{"compound": "substrate-free Hf₀.₅Zr₀.₅O₂ film 6 cation layers thick, cut parallel to the (110) plane of the tetragonal P42/nmc crystal", "system": "orientation referred to a 3.6 Å × 3.6 Å × 5.2 Å cell, cation planes alternately Hf and Zr, peroxide formed by adding 1 O per 26 Å² to each face", "method": "r2SCAN+rVV10", "remark": "not checked against measurements; it may have no barrier to the lower form; only metastable", "effective coordination number in cation layer 1 (counted from the face with the higher vacuum level)": 5.9, "effective coordination number in cation layer 2 (counted from the face with the higher vacuum level)": 6.5, "effective coordination number in cation layer 3 (counted from the face with the higher vacuum level)": 6.6, "effective coordination number in cation layer 4 (counted from the face with the higher vacuum level)": 6.5, "effective coordination number in cation layer 5 (counted from the face with the higher vacuum level)": 6.5, "effective coordination number in cation layer 6 (counted from the face with the higher vacuum level)": 6.0}
{"compound": "the reaction SiH2Br2* → SiHBr2* + H* on Si-terminated tetragonal MoSi2(112)", "method": "harmonic transition-state theory on rev-vdW-DF2", "remark": "this method missed its lab check on barriers", "log10 of the forward rate constant in s⁻¹ (200 °C)": 8.6, "log10 of the forward rate constant in s⁻¹ (300 °C)": 9.2, "log10 of the forward rate constant in s⁻¹ (400 °C)": 9.6, "log10 of the backward rate constant in s⁻¹ (300 °C, per site at unit coverages)": -1.0, "log10 of the reaction probability per collision from the gas (300 °C)": -3.4}
{"compound": "CH₂OH(a) → CH₂(a) + OH(a) on the ruthenium (10-15) surface", "method": "optB88-vdW//rev-vdW-DF2", "remark": "not checked against measurements", "reaction energy (each species adsorbed separately) [eV]": -0.94}
{"compound": "Co(CO)₃(NO) on Co/Si-terminated CoSi(100) with 20.5 preadsorbed Co atoms/nm²", "system": "in-plane cell area 1.17 nm²", "method": "RPBE//rev-vdW-DF2", "remark": "the same calculation in rev-vdW-DF2 missed its lab check on clean surfaces; an adsorbed state may be short-lived; it may split as it lands", "adsorption energy (negative if bound) [eV]": -1.32}
{"compound": "gaseous Ta(OMe)", "system": "name: methoxotantalum", "method": "ωB97M-V//ωB97X-D3(BJ)", "remark": "a ground state's spin is unsure", "change in the cation's energy on relaxing from the neutral's geometry [eV]": -0.08}
{"compound": "OH-terminated amorphous HfO₂ (6.7 OH nm⁻²)", "system": "reaction O-H* + HfCp(OMe)3 → O-Hf(OMe)3* + CpH (HfCp(OMe)3 = (cyclopentadienyl)trimethoxohafnium) at a full inhibitor layer of bis(dimethylamino)dimethylsilane (bound by SiMe2(NMe2)2 + H* → SiC4H12N* + C2H7N; 1.7 per nm²), less one molecule per cell,, A = 1.19 nm² per cell", "method": "ωB97M-V//r2SCAN+rVV10", "remark": "not checked against measurements; a higher saddle may lie on the way; one patch of a glass that a learned potential made", "transition-state energy (relative to the separated reactants) [eV]": -0.68, "activation barrier (from the adsorbed state) [eV]": 1.54, "shift of the transition-state energy by the inhibitor (inhibited less uninhibited surface, each at its best site) [eV]": 0.83}
{"compound": "Hf₀.₅Zr₀.₅O₂ (polar orthorhombic Pca2₁) doped with Sc on 6.25% of the cation sublattice and charge-balanced by vacancies on 1.56% of O sites", "system": "ε_biax = +2%, (001) film, one Hf₁₅Zr₁₅Sc₂O₆₃ SQS, monodomain, axes: 1 long, 3 along P (P = 0 in fluorite)", "method": "r2SCAN+rVV10", "remark": "not checked against measurements", "piezoelectric constant e33 [C/m²]": -1.93, "piezoelectric constant e31 [C/m²]": -2.58, "piezoelectric constant e32 [C/m²]": -1.78, "piezoelectric constant e15 [C/m²]": -0.49, "piezoelectric constant e24 [C/m²]": 0.49}
{"compound": "InGaZnO₄ (amorphous, low density, 5.24 g/cm³)", "system": "O atom (bonded to 2 Ga at 1.77 to 1.80 Å), pristine, quenched model 5", "method": "r2SCAN meta-GGA", "remark": "such values missed their lab check; a learned potential made the glass", "quadrupole coupling C_Q of ¹⁷O [MHz]": 5.04, "field-gradient asymmetry η": 0.54}
{"compound": "ion-pair production in the gas phase (e + CuFCl → CuCl⁺ + F⁻ + e)", "method": "B2GP-PLYP-D3(BJ)//ωB97X-D3(BJ)", "remark": "not checked against measurements", "thermochemical threshold energy at 0 K [eV]": 9.61}
{"compound": "InF₃ (01-12)", "system": "reaction InI* + 2 F* → In vacancy + InF2I(g) at a top In atom (originally bonded to 6 F), surface area of 1.17 nm² per cell", "method": "r2SCAN+rVV10", "remark": "not checked against measurements", "desorption energy of the etch product [eV]": 4.62}
{"compound": "methylated amorphous SiO2 (a model of SiOCH), with 2.8 Si-CH3 and 1.4 OH per nm², carrying the product of Mo(CO)6 → Mo(CO)5* + CO", "system": "H2 adsorbed, A = 1.45 nm² per cell", "method": "rev-vdW-DF2//r2SCAN+rVV10", "remark": "not checked against measurements; one patch of a glass that a learned potential made; the slab may have a lower form", "molecular adsorption energy (negative if bound) [eV]": -0.08}
{"compound": "isolated neutral P–Pb atom pair", "system": "different orbitals for different spins, lowest state found", "method": "scalar-relativistic r2SCAN", "expectation value of S² (2.2 Å apart)": 0.76}
{"compound": "gas-phase dissociative ionization e⁻ + NbEtCl4 → NbCl4 + C2H5⁺ + 2 e⁻", "method": "PBE0-D3(BJ)//ωB97X-D3(BJ)", "remark": "not checked against measurements", "thermochemical threshold energy at 0 K [eV]": 9.67}
{"compound": "gas-phase dissociative ionization e⁻ + Rh(Me-amd)(C2H4)2 → Rh(C2H4)2⁺ + Me-amd + 2 e⁻", "system": "Me-amd: N,N'-dimethylacetamidinato", "method": "ωB97M-V//ωB97X-D3(BJ)", "remark": "not checked against measurements; a ground state's spin is unsure", "thermochemical threshold energy at 0 K [eV]": 10.11}
{"compound": "clean (110) facet of W", "system": "reaction EtI → C2H4* + I* + H* (in which further bonds part too; EtI = iodoethane), A = 1.13 nm² per cell", "method": "r2SCAN+rVV10", "remark": "this method missed its lab check on barriers; a structure isn't fully relaxed", "activation barrier (from the adsorbed state) [eV]": 0.17, "transition-state energy (relative to the separated reactants) [eV]": -1.38}
{"compound": "titanium monoaluminide (TiAl)", "space_group": "P4/mmm", "system": "atomic site-swapping disorder, S_LRO = 0.00, versus 1 for the ordered crystal and 0 for random site occupancy", "method": "GGA-PBEsol", "typical distance from Al to the nearest Al [Å]": 2.79, "typical distance from Al to the nearest Ti [Å]": 2.76, "typical distance from Ti to the nearest Ti [Å]": 2.78}